When a C interstitial in beta-trisilicon tetranitride (charge +1, spin 1/2, about C1 symmetry, nucleus: N with 1 C at 1.36 Å and 2 Si at 1.72 Å, 1.36 Å from the atom with the most spin) is calculated with r2SCAN on HSE06 geometries (remark: in a test radical the isotropic part was over 25% off the all-electron value), the ¹⁴N isotropic hyperfine coupling constant is 1.05 MHz and the ¹⁴N anisotropic hyperfine constant b (A∥ = a + 2b) is 3.62 MHz.

When interstitial Co in wurtzite GaN (space group P63mc) (charge +2, spin 3/2, about C3v symmetry, nucleus: N with 4 Ga at 2.00 to 2.09 Å and 1 Co at 2.04 Å, 2.04 Å from the atom with the most spin, mean of 3 alike) is calculated with HSE06 hybrid DFT, the ¹⁴N isotropic hyperfine coupling constant is 6.44 MHz, the ¹⁴N anisotropic hyperfine constant b (A∥ = a + 2b) is 0.93 MHz, the N↑ − N↓ in the atom's Voronoi cell is 0.077 electrons, the local s-channel spin population (PAW-sphere projection) is 0.007 electrons and the N_p↑ − N_p↓ in the atom's PAW sphere is 0.050 electrons.